An In atom (bonded to 5 O; 2.87 Å from the defect) at an O vacancy (charge +2; the missing O was bonded to 1 In, 1 Ga and 1 Zn; nearest metals Ga at 1.7 Å, Zn at 2.4 Å, In at 2.9 Å, Zn at 3.1 Å and In at 3.6 Å) in a-InGaZnO$_4$ cooled at a rate of 270 × 10¹² K/s was studied in r2SCAN (remark: not checked against measurements; a learned potential made the glass; the structure isn't a minimum in HSE06; without the cell's charged background, about 0.2 eV higher per unit of positive charge; with the core hole its sign may differ), where its initial-state In 1s binding-energy shift (relative to its element's mean in the defect-free film) equals 0.16 eV and its initial-state In 1s binding-energy shift (relative to the same atom without the defect) equals -0.09 eV.